We ran PET-MAD-S 1.6 (machine-learned potential) on monoclinic V3WRh8 (space group No. 12) and found that its shear modulus (Hill average) is 84.41 GPa, its Young's modulus (Hill average) is 224.9 GPa, its highest zone-centre vibration of the computed cell is 281.0 cm⁻¹, its energy of mixing from WRh2 and VRh2 in the I4/mmm structure is 5.033 meV/atom, its Poisson's ratio (Hill average) is 0.332 and its longitudinal speed of sound in a polycrystal is 5.378 km/s.
We ran HSE06 hybrid DFT on CrB-type LaGa(100) surface (slab thickness = 6.7 Å) (remark: doubtful: it includes the strain energy of another functional's geometry) and found that its surface energy is 1.1 J/m2.
We ran DFT (PBEsol) on the (11-20) surface of BeHgS2 (space group R3m) (9.3 Å film) and found that its electron affinity is 4.3 eV.
Measurements on ZrO2 (monoclinic, P21/c) find a mean surface energy of 1.9 J/m² (surface enthalpy, derived from calorimetric data). When monoclinic ZrO2(010) surface (space group No. 12) (slab thickness = 7.4 Å) is calculated with r2SCAN+D3(BJ)-ATM, the surface energy is 1.6 J/m2.
We ran HSE06 hybrid DFT on tetragonal MnN(110) surface (space group No. 87) (slab thickness = 10.5 Å) and found that its work function is 5.7 eV.
We ran EAM (force field) on tetragonal TaMo6(100) surface (space group No. 139) (slab thickness = 7.9 Å) and found that its surface energy is 2.5 J/m2.
When In-site Ag in monoclinic Ca2Zn3In (space group No. 8) (1 in every 4 substituted) is calculated with DFT (PBEsol), the density of states within about 0.4 eV of the Fermi level is 0.508 states/eV per atom.
We ran MACE-MPA-0+D3(BJ) (machine-learned potential) on monoclinic Ag3Sc2AlO6 (space group No. 12) and found that its volume is 13 Å³/atom.
We ran HSE06 hybrid DFT on monoclinic Y2Pd6PS7 (space group No. 8) (close dopant pair) and found that its density of states within about 0.4 eV of the Fermi level is 0.215 states/eV per atom.
We ran r2SCAN meta-GGA on orthorhombic Ti3PdAl2(100) surface (space group No. 65) (slab thickness = 7.6 Å) and found that its surface energy is 1.9 J/m2.
We ran SCAN0 on Li2TlAsSe4 (space group I-42m) and found that its computed band gap is 2.7 eV.
When monoclinic CdCuBi4S8 (space group No. 12) is calculated with r2SCAN meta-GGA (remark: doubtful: the cell and its end members may not have kept one structure), the energy of mixing from CuBi2S4 and CdBi2S4 in the C2/m structure is 13.62 meV/atom.
We ran DFT (PBEsol) on a neutral Zn vacancy (site 1 of 2) in CdHg3Zn2Te6 (space group Pm) (24-atom cell, from the pure elements) and found that its formation energy is 1.9 eV.
We ran r2SCAN meta-GGA on vanadium-site Nb in cubic HfVF6 (space group No. 225) (1 in every 4 substituted) and found that its largest spin moment on one atom is 2.442 μB.
We ran r2SCAN meta-GGA on the neutral Ta vacancy (site 3 of 4) in triclinic Zr3Ta4C7 (space group No. 1) (42-atom cell, chemical potentials of the pure elements) and found that its formation energy is 5.5 eV.
When a two-dimensional crystal of monoclinic SnGeS2Se2 (space group No. 11) (3L) is calculated with HSE06 hybrid DFT (remark: doubtful), the ionization energy is 6.7 eV.
When C15 YCo2 is calculated with WC, the density of states within about 0.4 eV of the Fermi level is 1.281 states/eV per atom, the spin polarisation near the Fermi level is -42.37 % and the largest spin moment on one atom is 0.921 μB.
When rhombohedral Ca4Zn3Sn (space group No. 166) is calculated with r2SCAN+SOC, the density of states within about 0.4 eV of the Fermi level is 0.565 states/eV per atom.
When RuCoNi (space group C2/m) is calculated with MACE-MPA-0 (machine-learned potential), the bulk modulus is 230 GPa.
We ran PET-MAD-S 1.6 (machine-learned potential) on neutral interstitial N in trigonal La3RhAl3Ge2 (space group No. 157) (27-atom cell, chemical potentials of the pure elements) and found that its formation energy is -1.1 eV.
When the (110) surface of Hf4IrAu (space group P4/mmm) (4.6 Å film) is calculated with DFT (PBEsol), the density of states within about 0.2 eV of the Fermi level is 1.093 states/eV per atom.
When a two-dimensional crystal of CBiO3 is calculated with DFT (PBEsol), the ionization energy is 5.4 eV.
When Co2Pt7 (space group Fmmm) is calculated with MEAM (force field), the lowest optical phonon at the zone centre (negative if imaginary) is 103.3 cm⁻¹.
When WRu2Ni2 (space group Fmm2) is calculated with DFT (PBEsol), the bulk modulus is 286 GPa.
We ran DFT-LDA on vanadium-site Na in hexagonal VB2 (1 in every 8 substituted) and found that its density of states within about 0.4 eV of the Fermi level is 0.356 states/eV per atom.
We ran r2SCAN+rVV10 on monoclinic SnAt2 (space group No. 12) and found that its bulk modulus is 16 GPa.
We ran HSE06 hybrid DFT on Ga-site Si (12-fold site) in monoclinic Y7Ga3N2 (space group No. 10) (1 in every 6 substituted) and found that its density of states within about 0.4 eV of the Fermi level is 0.343 states/eV per atom.
When cubic BaSr (space group No. 227) is calculated with DFT (PBEsol), the volume is 55 Å³/atom.
When the (100) surface of Rb2MgHF3 (space group Immm) (6.1 Å film) is calculated with HSE06 hybrid DFT, the computed smallest direct gap is 4.579 eV.
When Ga-site Al (site 3 of 4) in orthorhombic Ga4TeSe3 (space group No. 31) (1 in every 16 substituted) is calculated with MACE-MPA-0+D3(BJ) (machine-learned potential), the substitution energy is -0.2 eV.
When tetragonal Mn2Al(110) surface (space group No. 139) (slab thickness = 9.7 Å) is calculated with rMS-RPBEl (remark: doubtful: it includes the strain energy of another functional's geometry), the surface energy is 2.4 J/m2.
When Ge-site Al (site 7 of 7) in monoclinic Pt5Ni3Ge7Si (space group No. 6) (1 in every 21 substituted) is calculated with PET-MAD-S 1.6 (machine-learned potential), the substitution energy is -0.8 eV.